CdPtF6 [R-3], at 300 K by DFT-r2SCAN => median mean free path of heat carriers 15 nm, median speed of heat-carrying phonons 2.5 km s⁻¹, median heat-carrier lifetime 6.8 ps
BiFMgO₂ [P4mm] by r²SCAN+rVV10 => √⟨u_c²⟩ of Bi at 298 K 0.088 angstrom, rms thermal displacement of Bi atoms normal to the c axis at 298 K 0.078 angstrom, √⟨u_c²⟩ of Mg at 298 K 0.095 angstrom, rms thermal displacement of Mg atoms normal to the c axis at 298 K 0.077 angstrom, √⟨u_c²⟩ of O at 298 K 0.111 angstrom, rms thermal displacement of O atoms normal to the c axis at 298 K 0.077 angstrom